Computed values

Within scalar-relativistic r2SCAN, the Ni–Xe pair (neutral atoms, isolated) (lowest electronic state found, the interaction energy over the bare nuclei's repulsion) (remark: not checked against measurements) is found to have a screening function (1.3 Å apart) of 0.00233, a screening function (1.4 Å apart) of 0.00160, a screening function (1.5 Å apart) of 0.00108, a screening function (1.6 Å apart) of 0.000722, a screening function (1.8 Å apart) of 0.000302 and a screening function (2 Å apart) of 0.000124.